compound  space group  functional  mean atomic volume [Å³ per atom]
pyrochlore Tl2Ru2O7  -  r²SCAN  12.1
PbSb2Te4  R-3m  r2SCAN+rVV10  33.4
ZnHfO3  R3c  r²SCAN  11.5
ZrTiCo  Pnma  r²SCAN  16.5